First-principles data

1. (010) orthorhombic Sc6Ir5Pt surface in Cmmm, 13.3 Å slab: HISS (remark: doubtful: it includes the strain energy of another functional's geometry) surface formation energy 2.37 J m-2
2. rhombohedral Ag3Cu2Al3 in R3m, Hg replacing Al (Hg_{Al}) (next to 9 Al and 3 Cu), 1 in every 12 substituted: r2SCAN meta-GGA N(E) within ~0.4 eV of EF 0.264 states/eV per atom